First-principles data

[r²SCAN] sapphire (alumina), Bi-on-Al substitution, charge +2, atom: Al with 6 O at 1.81 to 2.08 Å, 2.9 Å from the defect: Bader charge of Al (ground state) = 2.50 e, change in the Bader charge of Al (from the perfect crystal) = -0.01 e